Calculated properties

We ran ωB97M-V/SMD//B3LYP-D4 with no outer waters on [Ce(C₃H₃O₄)(H₂O)₇]2+ in water (capped square antiprismatic, doublet, ligand bound by 2 carboxyl O, protonated at carboxyl O; ligand, in any protonation state: malonate) and found that its lowest cerium–carboxyl oxygen Wiberg bond order is 0.28, its highest Ce–O(carboxyl) Wiberg bond order is 0.29, its smallest Ce–O(water) Wiberg bond index (WBI) is 0.29 and its largest Ce–water Wiberg bond order is 0.30.
We ran ωB97M-V/SMD//B3LYP-D4 with no outer waters on aqueous [Ce(C2H4NO2)2(H2O)5]⁺ (tricapped trigonal prismatic, doublet, ligand bound by 2 amine N and 2 carboxyl O; ligand, in any protonation state: glycinate) and found that its lowest cerium–carboxyl oxygen Wiberg bond order is 0.39, its highest Ce–O(carboxyl) Wiberg bond order is 0.41, its lowest Wiberg bond order from Ce to the ligand's amine N is 0.31, its highest Wiberg bond order from Ce to the ligand's amine N is 0.32, its smallest Ce–O(water) Wiberg bond index (WBI) is 0.27 and its largest Ce–water Wiberg bond order is 0.28.
We ran ωB97M-V/SMD//B3LYP-D4 with no outer waters on [Ce(C₁₀H₁₂N₂O₈)(H₂O)₂]− in water (distorted dodecahedral, doublet, ligand bound by 2 amine N and 4 carboxyl O; ligand, in any protonation state: ethylenediaminetetraacetate) and found that its lowest cerium–carboxyl oxygen Wiberg bond order is 0.41, its highest Ce–O(carboxyl) Wiberg bond order is 0.44, its ligand amine N–Ce Wiberg bond order is 0.26 and its Wiberg bond index between cerium and the aqua ligand is 0.26.